formula; space group; system; method; average distance from each atom to its closest neighbor [Å]; extent of the slab's atomic coordinates along the surface normal [Å]; minimum interatomic distance [Å]
MgZnSSe(10-10) surface; P63mc; film 3.5 angstroms in thickness; DFT-HSE06; 2.309; 2.578; 2.246
MgB2S4(100) surface; I4/m; film 13.5 angstroms in thickness; DFT-HSE06; 2.000; 13.00; 1.876
L21 Ni2MnIn(110) surface; -; film 6.3 angstroms in thickness; DFT-PBEsol; 2.497; 4.782; 2.426
CoAu2AgIn(11-20) surface; P3m1; film 8.7 angstroms in thickness; DFT-r2SCAN; 2.656; 6.882; 2.584